Computed values

When In0.3125Ga0.6875As0.5625Sb0.4375/InAs on InAs(001) is calculated with HSE06+SOC, the conduction band lineup (second layer measured from the first layer) is -0.331 eV, the valence band lineup (first layer measured from the second layer) is 0.416 eV, the calculated band gap Eg of the first layer is 0.215 eV and the calculated band gap Eg of the second layer is 0.300 eV.
We ran HSE06+SOC on InAlP (In fraction 0.75)/InAlAs (In fraction 0.1875) grown on InP(001) and found that its conduction band lineup (second layer measured from the first layer) is 0.157 eV, its valence band lineup (first layer measured from the second layer) is -0.162 eV, its calculated band gap Eg of the first layer is 1.759 eV and its calculated band gap Eg of the second layer is 1.753 eV.
We ran HSE06+SOC on HgMgS (Hg fraction 0.125)/MgS grown on GaAs(001) and found that its conduction band lineup (second layer measured from the first layer) is 0.713 eV, its valence band lineup (first layer measured from the second layer) is 0.406 eV, its calculated band gap Eg of the first layer is 3.415 eV and its calculated band gap Eg of the second layer is 4.534 eV.
When MgSe/ZnSe grown on Hg0.0625Cd0.9375S(001) is calculated with HSE06+SOC, the conduction band lineup (second layer measured from the first layer) is -0.499 eV, the valence band lineup (first layer measured from the second layer) is -0.977 eV, the calculated band gap Eg of the first layer is 3.526 eV and the calculated band gap Eg of the second layer is 2.050 eV.
When KTaO3/SrSnO3 grown on SrSnO3(001) is calculated with a dielectric-dependent hybrid+SOC (remark: this method failed a lab check: barrier for electrons), the conduction band lineup (second layer measured from the first layer) is 0.124 eV.
We ran HSE06+SOC on Si0.25Ge0.75/Si0.71875Ge0.25Sn0.03125 on Si0.25Ge0.75(001) and found that its conduction band lineup (second layer measured from the first layer) is -0.417 eV, its valence band lineup (first layer measured from the second layer) is 0.260 eV, its calculated band gap Eg of the first layer is 0.925 eV and its calculated band gap Eg of the second layer is 0.768 eV.
When InAsP (P fraction 0.3125)/InAsP (P fraction 0.75) grown on GaSb(110) is calculated with HSE06+SOC, the conduction band lineup (second layer measured from the first layer) is 0.102 eV, the valence band lineup (first layer measured from the second layer) is 0.115 eV, the calculated band gap Eg of the first layer is 0.421 eV and the calculated band gap Eg of the second layer is 0.638 eV.
We ran HSE06+SOC on InP/GaAs0.5Sb0.5 on InP(001) and found that its conduction band lineup (second layer measured from the first layer) is 0.155 eV, its valence band lineup (first layer measured from the second layer) is -0.798 eV, its calculated band gap Eg of the first layer is 1.384 eV and its calculated band gap Eg of the second layer is 0.741 eV. In experiments on the interface of GaAs0.5Sb0.5 with InP, the valence band offset is 0.62 eV (GaAs0.5Sb0.5's edge is the higher, approximate, type-II alignment).
When InGaP (In fraction 0.3125)/In0.0625Al0.1875Ga0.75As grown on GaAs(001) is calculated with HSE06+SOC, the conduction band lineup (second layer measured from the first layer) is -0.176 eV, the valence band lineup (first layer measured from the second layer) is -0.328 eV, the calculated band gap Eg of the first layer is 1.960 eV and the calculated band gap Eg of the second layer is 1.456 eV.
We ran HSE06+SOC on In0.1875Al0.3125Ga0.5As/ZnSe on Ge(110) (remark: this method failed a lab check: barrier for electrons) and found that its conduction band lineup (second layer measured from the first layer) is -0.138 eV.
When InGaAs (In fraction 0.875)/Al0.25Ga0.75As0.1875Sb0.8125 grown on GaSb(001) is calculated with HSE06+SOC, the conduction band lineup (second layer measured from the first layer) is 0.882 eV, the valence band lineup (first layer measured from the second layer) is -0.378 eV, the calculated band gap Eg of the first layer is 0.218 eV and the calculated band gap Eg of the second layer is 0.723 eV.
We ran HSE06+SOC on ZnSeTe (Te fraction 0.75)/CdMgSe (Cd fraction 0.25) grown on InP(110) and found that its conduction band lineup (second layer measured from the first layer) is -0.415 eV, its valence band lineup (first layer measured from the second layer) is 1.385 eV, its calculated band gap Eg of the first layer is 1.892 eV and its calculated band gap Eg of the second layer is 2.863 eV.
When Al0.0625Ga0.9375As0.8125P0.1875/In0.375Al0.375Ga0.25P on GaAs(001) is calculated with HSE06+SOC, the conduction band lineup (second layer measured from the first layer) is 0.032 eV, the valence band lineup (first layer measured from the second layer) is 0.551 eV, the calculated band gap Eg of the first layer is 1.525 eV and the calculated band gap Eg of the second layer is 2.108 eV.
We ran HSE06+SOC on Cd0.625Mg0.375S0.125Te0.875/CdTe on CdTe(001) and found that its conduction band lineup (second layer measured from the first layer) is -0.135 eV, its valence band lineup (first layer measured from the second layer) is -0.229 eV, its calculated band gap Eg of the first layer is 1.630 eV and its calculated band gap Eg of the second layer is 1.266 eV.
We ran a dielectric-dependent hybrid+SOC on β-AlIn0.5Ga0.5O3/β-Al0.75In0.25GaO3 grown on β-AlIn0.5Ga0.5O3(010) and found that its conduction band lineup (second layer measured from the first layer) is 0.440 eV, its calculated band gap Eg of the first layer is 5.136 eV and its calculated band gap Eg of the second layer is 5.467 eV.
We ran HSE06+SOC on In0.3125Al0.6875As/InAs0.4375P0.5625 on In0.875Al0.125P(001) and found that its conduction band lineup (second layer measured from the first layer) is -0.730 eV, its valence band lineup (first layer measured from the second layer) is -0.184 eV, its calculated band gap Eg of the first layer is 1.816 eV and its calculated band gap Eg of the second layer is 0.902 eV.
We ran HSE06+SOC on AlGaSb (Al fraction 0.1875)/AlGaSb (Al fraction 0.625) grown on Al0.1875Ga0.8125Sb(001) and found that its conduction band lineup (second layer measured from the first layer) is 0.319 eV, its valence band lineup (first layer measured from the second layer) is 0.195 eV, its calculated band gap Eg of the first layer is 0.791 eV and its calculated band gap Eg of the second layer is 1.305 eV.
We ran a dielectric-dependent hybrid+SOC on CaZrO3/PbHf0.75Ge0.25O3 grown on BiScO3(001) (remark: this method failed a lab check: barrier for electrons) and found that its conduction band lineup (second layer measured from the first layer) is -1.868 eV.
We ran HSE06+SOC on GaAsSb (Sb fraction 0.375)/In0.3125Al0.1875Ga0.5As grown on InP(001) and found that its conduction band lineup (second layer measured from the first layer) is -0.082 eV, its valence band lineup (first layer measured from the second layer) is 0.406 eV, its calculated band gap Eg of the first layer is 0.637 eV and its calculated band gap Eg of the second layer is 0.961 eV.
We ran HSE06+SOC on SiGe (Ge fraction 0.75)/GeSn (Sn fraction 0.09375) grown on Si0.25Ge0.75(001) and found that its conduction band lineup (second layer measured from the first layer) is -0.040 eV, its valence band lineup (first layer measured from the second layer) is -0.456 eV, its calculated band gap Eg of the first layer is 0.925 eV and its calculated band gap Eg of the second layer is 0.428 eV.
When HgZnSe (Hg fraction 0.25)/ZnCdS (Zn fraction 0.1875) grown on InP(001) is calculated with HSE06+SOC, the conduction band lineup (second layer measured from the first layer) is 0.072 eV, the valence band lineup (first layer measured from the second layer) is 0.711 eV, the calculated band gap Eg of the first layer is 1.369 eV and the calculated band gap Eg of the second layer is 2.152 eV.
We ran HSE06+SOC on InAlAs (In fraction 0.3125)/InAlP (In fraction 0.5625) grown on InP(110) and found that its conduction band lineup (second layer measured from the first layer) is -0.073 eV, its valence band lineup (first layer measured from the second layer) is 0.249 eV, its calculated band gap Eg of the first layer is 1.633 eV and its calculated band gap Eg of the second layer is 1.809 eV.
We ran HSE06+SOC on GaAsP (P fraction 0.875)/AlP grown on GaP(001) and found that its conduction band lineup (second layer measured from the first layer) is -0.604 eV, its valence band lineup (first layer measured from the second layer) is 0.713 eV, its calculated band gap Eg of the first layer is 2.095 eV and its calculated band gap Eg of the second layer is 2.204 eV.
When Ge/HgZnS (Hg fraction 0.4375) grown on GaAs(110) is calculated with HSE06+SOC (remark: this method failed a lab check: barrier for electrons), the conduction band lineup (second layer measured from the first layer) is -0.538 eV.
We ran HSE06+SOC on In0.125Al0.8125Ga0.0625P/GaAs grown on GaAs(001) and found that its conduction band lineup (second layer measured from the first layer) is 0.175 eV, its valence band lineup (first layer measured from the second layer) is -0.817 eV, its calculated band gap Eg of the first layer is 1.947 eV and its calculated band gap Eg of the second layer is 1.304 eV.
We ran HSE06+SOC on In0.125Al0.3125Ga0.5625N/GaN grown on GaN(0001) and found that its conduction band lineup (second layer measured from the first layer) is -0.007 eV, its calculated band gap Eg of the first layer is 3.241 eV and its calculated band gap Eg of the second layer is 3.223 eV.
When KTa0.5Sb0.5O3/KTaO3 grown on AgNbO3(001) is calculated with a dielectric-dependent hybrid+SOC (remark: this method failed a lab check: barrier for electrons), the conduction band lineup (second layer measured from the first layer) is -1.165 eV.
We ran HSE06+SOC on SiGe (Ge fraction 0.4375)/Si grown on Si0.75Ge0.25(110) and found that its conduction band lineup (second layer measured from the first layer) is -0.205 eV, its valence band lineup (first layer measured from the second layer) is 0.347 eV, its calculated band gap Eg of the first layer is 0.911 eV and its calculated band gap Eg of the second layer is 1.052 eV.
We ran HSE06+SOC on AlSb/InGaAs (In fraction 0.8125) grown on GaSb(001) and found that its conduction band lineup (second layer measured from the first layer) is -1.361 eV, its valence band lineup (first layer measured from the second layer) is 0.126 eV, its calculated band gap Eg of the first layer is 1.456 eV and its calculated band gap Eg of the second layer is 0.221 eV.
When LaScO3/LaAl0.25Sc0.75O3 grown on LaAl0.25Sc0.75O3(001) is calculated with a dielectric-dependent hybrid+SOC (remark: this method failed a lab check: barrier for electrons), the conduction band lineup (second layer measured from the first layer) is 0.102 eV.
When Si0.03125Ge0.96875/ZnS0.375Se0.625 on Ge(110) is calculated with HSE06+SOC (remark: this method failed a lab check: barrier for electrons), the conduction band lineup (second layer measured from the first layer) is -0.004 eV.
We ran HSE06+SOC on InGaN (In fraction 0.125)/GaN grown on In0.125Ga0.875N(0001) and found that its conduction band lineup (second layer measured from the first layer) is 0.291 eV, its calculated band gap Eg of the first layer is 2.689 eV and its calculated band gap Eg of the second layer is 3.040 eV.